TlAlIrO$_{6}$ [P$\bar{3}$1c, No. 163] by DFT-r2SCAN => calculated minimum direct energy gap 0.51 eV, calculated E$_{g}$^SOC 0.42 eV
C$_{7}$H$_{8}$BNO$_{2}$ [P2$_{1}$2$_{1}$2$_{1}$, No. 19] by r²SCAN+rVV10 => calculated minimum direct energy gap 3.51 eV
Na$_{2}$PSe$_{2}$S [C2/m, No. 12] by DFT-HSE06 => calculated minimum direct energy gap 3.25 eV, calculated E$_{g}$^SOC 2.87 eV
Na2LiSbCl6 [R3, no. 146] by DFT-HSE06 => calculated minimum direct energy gap 4.41 eV, calculated E$_{g}$^SOC 4.01 eV, calculated direct band gap with SOC 4.19 eV